CuMn(PO<sub>4</sub>)<sub>2</sub> (P2<sub>1</sub>/m, monoclinic), (0 1 0)-oriented surface, O termination above O, CuMnP<sub>2</sub>O<sub>4</sub> and 2 O | DFT (r2SCAN) | tensile surface stress averaged over directions: -0.2 N/m
SFRO (I4/m, tetragonal), (0 0 1)-oriented surface, a half layer of Sr<sub>2</sub>O<sub>2</sub> termination above FeReO<sub>4</sub> | DFT (r2SCAN) | tensile surface stress averaged over directions: 0.7 N/m
Ba<sub>5</sub>Mg<sub>2</sub> (Ibam, orthorhombic), (0 1 0)-oriented surface, Ba termination above Mg | DFT (r2SCAN) | tensile surface stress averaged over directions: 0.1 N/m
La<sub>5</sub>ZnTe<sub>4</sub> (I4/m, tetragonal), (1 1 0)-oriented surface, LaTe termination above Te | r²SCAN+rVV10 | tensile surface stress averaged over directions: 0.7 N/m
cubic Sc<sub>3</sub>In, (1 1 0)-oriented surface, a half layer of ScIn termination above 2 Sc | DFT (r2SCAN) | tensile surface stress averaged over directions: 1.5 N/m
ordered Mg<sub>0.5</sub>Hg<sub>0.5</sub>Se<sub>0.5</sub>S<sub>0.5</sub> (R3m, rhombohedral), (11-20)-oriented surface, MgHgSeS termination above MgHgSeS | r²SCAN+rVV10 | tensile surface stress averaged over directions: 0.4 N/m
Nb<sub>4</sub>RhIr<sub>3</sub> (Pmmm, orthorhombic), (1 1 2)-oriented surface, Nb<sub>4</sub>RhIr<sub>3</sub> termination above Nb<sub>4</sub>RhIr<sub>3</sub> | DFT (r2SCAN) | tensile surface stress averaged over directions: 3.4 N/m
vanadium diarsenide (C2/m, monoclinic), (0 0 1)-oriented surface, As termination above V | DFT (r2SCAN) | tensile surface stress averaged over directions: 2.9 N/m
BaTiO3 (P63/mmc), (10-10) surface, ending in half a plane of Ba2O2 over 2 O | DFT (r2SCAN) | tensile surface stress averaged over directions: -0.5 N/m
Ta<sub>3</sub>WIr<sub>4</sub> (Pmmm, orthorhombic), (1 1 2)-oriented surface, Ta<sub>3</sub>WIr<sub>4</sub> termination above Ta<sub>3</sub>WIr<sub>4</sub> | DFT (r2SCAN) | tensile surface stress averaged over directions: 3.9 N/m
YbCuPb (P6<sub>3</sub>/mmc, hexagonal), (10-10)-oriented surface, a half layer of Yb termination above CuPb | DFT (r2SCAN) | tensile surface stress averaged over directions: -0.2 N/m
Mg2Cd2TeSe3 (C2), (101) surface, ending in Mg over Cd2TeSe3 | r²SCAN+rVV10 | tensile surface stress averaged over directions: 0.2 N/m
LuCuIn (P-62m, hexagonal), (10-10)-oriented surface, a half layer of LuCuIn termination above In | DFT (r2SCAN) | tensile surface stress averaged over directions: 0.9 N/m
lead diselenide (C2/m, monoclinic), (1 0 -1)-oriented surface, Se termination above Se and Pb | r²SCAN+rVV10 | tensile surface stress averaged over directions: 0.6 N/m
MgTi5O10 (P21/m), (001) surface, ending in 2 O over MgO | DFT (r2SCAN) | tensile surface stress averaged over directions: 1.6 N/m
NiPd4Al (Cmmm), (010) surface, ending in 2 Pd over NiAl | DFT (r2SCAN) | tensile surface stress averaged over directions: 1.9 N/m
ZrCoP (Pnma, orthorhombic), (2 1 0)-oriented surface, P termination above Zr | DFT (r2SCAN) | tensile surface stress averaged over directions: 2.3 N/m
ZrTiBi (I4/mmm, tetragonal), (1 1 0)-oriented surface, a half layer of Ti termination above ZrBi | DFT (r2SCAN) | tensile surface stress averaged over directions: 2.2 N/m
gadolinium monosilicide (Pnma, orthorhombic), (2 1 0)-oriented surface, Si termination above Gd | DFT (r2SCAN) | tensile surface stress averaged over directions: 1.2 N/m
CrP (Pnma), (101) surface, ending in P over CrP | DFT (r2SCAN) | tensile surface stress averaged over directions: 1.2 N/m
rock-salt dysprosium antimonide, (1 0 0)-oriented surface, DySb termination above DySb | r²SCAN+rVV10 | tensile surface stress averaged over directions: 1.1 N/m
Ba<sub>3</sub>ZnAl<sub>4</sub> (Pmmn, orthorhombic), (0 1 0)-oriented surface, Ba termination above Al | DFT (r2SCAN) | tensile surface stress averaged over directions: 0.7 N/m
bismuth oxysulfide (I4/mmm, tetragonal), (1 0 3)-oriented surface, O termination above Bi | DFT (r2SCAN) | tensile surface stress averaged over directions: -0.5 N/m
InGeS<sub>3</sub> (C2/m, monoclinic), (1 0 0)-oriented surface, S termination above S and InGe | r²SCAN+rVV10 | tensile surface stress averaged over directions: 0.1 N/m
PdTe<sub>5</sub> (P2/m, monoclinic), (0 0 1)-oriented surface, a half layer of Te termination above Te and Te | r²SCAN+rVV10 | tensile surface stress averaged over directions: 0.1 N/m
lead(II) sulfide (Cmcm, orthorhombic), (1 3 1)-oriented surface, Pb termination above S | r²SCAN+rVV10 | tensile surface stress averaged over directions: 0.2 N/m
copper tungstate (P-1, triclinic), (1 1 0)-oriented surface, O termination above WO | DFT (r2SCAN) | tensile surface stress averaged over directions: -0.7 N/m
NiAs-type PtBi (P63/mmc), (11-20) surface, ending in PtBi over PtBi | DFT (r2SCAN) | tensile surface stress averaged over directions: 0.6 N/m
KNa<sub>2</sub>P<sub>3</sub>O<sub>9</sub> (P-1, triclinic), (1 0 0)-oriented surface, O termination above KO<sub>2</sub> | DFT (r2SCAN) | tensile surface stress averaged over directions: 0.6 N/m
TmAu<sub>2</sub> (I4/mmm, tetragonal), (1 0 1)-oriented surface, Au termination above Tm | DFT (r2SCAN) | tensile surface stress averaged over directions: 0.3 N/m
Se2S (C2), (100) surface, ending in Se over S | r²SCAN+rVV10 | tensile surface stress averaged over directions: 0.3 N/m
Zr<sub>6</sub>ON<sub>2</sub> (Pnnm, orthorhombic), (1 1 2)-oriented surface, Zr termination above Zr and N | DFT (r2SCAN) | tensile surface stress averaged over directions: 2.1 N/m